First-principles data

HSE06 run on Ge5Si7 in #156, +2% strain along the [1-100] axis, no transverse cell relaxation finished: calculated direct gap E_g,dir = 0.857 eV